Crystal, Case, Method, Remark, Result
Si2H6 adsorbate on a clean NiAl(110) substrate, associative (non-dissociative) adsorption at 1.08 nm⁻², RPBE, "the same calculation in r2SCAN+rVV10 missed its lab check; partly dissociated, with a bond stretched by over 18%", "adsorption energy, defined as E(adsorbate/surface) − E(surface) − E(free adsorbate) -1.02 eV"
atomic H adsorbed on graphite(0001), θ = 0.77 nm⁻², rev-vdW-DF2//r²SCAN+rVV10, not checked against measurements, "adsorption energy, defined as E(adsorbate/surface) − E(surface) − E(free adsorbate) -0.95 eV; Ead referenced to 0.5 H2 1.48 eV"
"adsorbed atomic Cl on Ni/Si-terminated, (111)-oriented NiSi predosed with O to a coverage of 10.4 × 10¹⁴ atoms/cm²", slab cell with a surface area of 1.16 nm², r²SCAN+rVV10//rev-vdW-DF2, the same calculation in rev-vdW-DF2 missed its lab check on clean surfaces; the surface itself rearranges; the layer rearranges into a lower form than its reference; an adsorbed state may be short-lived; the layer has a lower arrangement that the search missed; the search may have missed a lower arrangement of the layer; may include a further rebuilding of the surface, energy of adsorption (negative = exothermic) -3.66 eV; shift in adsorption energy vs. the clean surface (positive if weaker) 0.32 eV
"Zr(NEtMe)4 adsorbed on Si(111), with one CH3 on each top Si atom", associative (non-dissociative) adsorption at 0.65 nm⁻², rev-vdW-DF2//r²SCAN+rVV10, not checked against measurements, "adsorption energy, defined as E(adsorbate/surface) − E(surface) − E(free adsorbate) -0.60 eV"
BuSH adsorbed on bare Rh(111), "coverage 1.01 per nm², intact", rev-vdW-DF2, "the same calculation in r2SCAN+rVV10 missed its lab check; at best metastable, as a reacted form is lower in r2SCAN+rVV10", "adsorption energy, defined as E(adsorbate/surface) − E(surface) − E(free adsorbate) -1.69 eV"
WF5 on Si-terminated tetragonal WSi2(112), -, optB88-vdW//rev-vdW-DF2, "the same calculation in rev-vdW-DF2 missed its lab check; some starts fell apart, so it may be short-lived", "energy of adsorption (negative = exothermic) -2.51 eV; formation energy (reference species: W(s), HF(g), H2(g)) -3.74 eV"
"AlCl3(ads) on a-SiO2, Si-CH3 site density 4.1 /nm²", associative (non-dissociative) adsorption at 0.69 nm⁻², RPBE-D3//r²SCAN+rVV10, "not checked against measurements; one small patch, and a learned potential made the glass; counts from the monomer, though the vapour can be largely dimers", "adsorption energy, defined as E(adsorbate/surface) − E(surface) − E(free adsorbate) -1.14 eV"
"SiF3N(CH3)2–TiSi2(131) adsorption system (Strukturbericht C54 substrate, Si/Ti termination, Miller indices in the a < b < c setting)", -, optB88-vdW//rev-vdW-DF2, the same calculation in rev-vdW-DF2 missed its lab check, "energy of adsorption (negative = exothermic) -1.19 eV; formation energy referenced to gas-phase CH4, NH3, SiH4, HF and H2 -3.98 eV"
HfCp2Me2 adsorbed on bare Cu(111), associative (non-dissociative) adsorption at 1.14 nm⁻², rev-vdW-DF2, the same calculation in r2SCAN+rVV10 missed its lab check, "adsorption energy, defined as E(adsorbate/surface) − E(surface) − E(free adsorbate) -0.71 eV"
RuCpEt(CO)2 adsorbed on amorphous HfO2 with 6.7 OH per nm², associative (non-dissociative) adsorption at 0.84 nm⁻², r²SCAN+rVV10, "not checked against measurements; one small patch, and a learned potential made the glass", "adsorption energy, defined as E(adsorbate/surface) − E(surface) − E(free adsorbate) -1.10 eV"
H2 on the (111) surface of iridium, -, rev-vdW-DF2, this method missed its lab check, energy of adsorption (negative = exothermic) -0.05 eV
BuPO3H2 adsorbed on bare TiN(100), associative (non-dissociative) adsorption at 0.56 nm⁻², r²SCAN+rVV10, "this method missed its lab check; at best metastable, as a reacted form is lower in r2SCAN+rVV10", "adsorption energy, defined as E(adsorbate/surface) − E(surface) − E(free adsorbate) -1.79 eV"